Calculations on NbCo (P4/mmm) with r2SCAN yield a cell volume per atom of 13.8 Å³/atom.